The reaction O-Hf(NEtMe)3* + iPrOH → O-Hf(NEtMe)2(OiPr)* + HNEtMe (co-reactant's ligand exchange; following O-H* + Hf(NEtMe)4 → O-Hf(NEtMe)3* + HNEtMe; the grafted Hf is bonded to one O and one OH of the surface) on α-cristobalite SiO2(101) surface with a single-silanol density of 4.9 nm⁻² (1.63 nm² surface cell) was studied in r2SCAN+rVV10 (remark: not checked against measurements), where its E_ads before reaction (negative = bound) equals -1.02 eV, its E_rxn (separated products vs. separated reactants) equals -0.47 eV, its reaction energy at the most stable site found, from separated reactants to separated products equals -0.83 eV, its energy of reaction from isolated reactants to adsorbed products, before any product desorbs equals -1.14 eV and its E_des of the gaseous product equals 0.67 eV.
Within HSE06-D3(BJ)//r2SCAN+rVV10, the etch step H2O2(g) → H2O (near the surface, with no covalent bond to it) + O (on the site's own Si and its neighbour Si), with the surface's Si-Si (the named bond) parted (the first reaction of H2O2 near the Si-Si dimer bond of (*Ge)(*Si)(*SiH)SiH; Ge in place of one of the site's Si neighbours) on Si(100)-(2×1), with one H on each dimer atom (1.18 nm² cell) (remark: not checked against measurements) is found to have an E_ads before reaction (negative = bound) of -0.20 eV and a ΔE_rxn (separated reactants → product) of -5.25 eV.